Calculated properties

Within DFT-PBEsol, Sr2ZrHfO6 in P4/mmm (at 16 GPa) is found to have a calculated bandgap energy of 3.57 eV.
Within MACE-MPA-0 (machine-learned potential), MoPtMn2 in F-43m is found to have a formation energy of 0.04 eV per atom.
Within DFT-PBEsol, LiVO2 in R-3m (-3% uniaxial strain along [0001]) (remark: without LO-TO splitting) is found to have a highest optical phonon frequency at Γ of 627 cm-1.
WMoS6 in P4/mmm was studied in BLYP, where its near-Fermi-level density of states (DOS, window half-width ≈ 0.2 eV) equals 0.647 states/eV per atom.